PtIrW2 [I4/mmm]; RPA@r2SCAN; enthalpy of formation: -0.25 eV atom⁻¹
Ti2ZnPb [P4/mmm]; GGA-PBEsol; enthalpy of formation: -0.12 eV atom⁻¹
HgMg3S2Te2 [P3m1]; SevenNet-l3i5 (machine-learned potential); enthalpy of formation: -0.85 eV atom⁻¹
Ni2PtAl3 [Cmmm]; r2SCAN+rVV10; enthalpy of formation: -0.76 eV atom⁻¹
ordered InAs0.5Sb0.5 [Pmn21]; PET-MAD-S 1.6 (machine-learned potential); enthalpy of formation: -0.29 eV atom⁻¹
Sr3AsClBr2 [P4/mmm]; LAK; enthalpy of formation: -2.23 eV atom⁻¹
YBaSb [P4/nmm]; r²SCAN; enthalpy of formation: -0.98 eV atom⁻¹
SnIn2Pt2 [P-3m1]; PET-MAD-S 1.6 (machine-learned potential); enthalpy of formation: -0.49 eV atom⁻¹
GaB3N3P [R3m]; r²SCAN; enthalpy of formation: -0.50 eV atom⁻¹
NbPS [Immm]; GGA-PBEsol; enthalpy of formation: -0.96 eV atom⁻¹
SnSiO4 [C2221]; HSE06; enthalpy of formation: -2.12 eV atom⁻¹
Pb7Se2Te5 [C2/m]; HSE06 (remark: doubtful: it includes the strain energy of another functional's geometry); enthalpy of formation: -0.49 eV atom⁻¹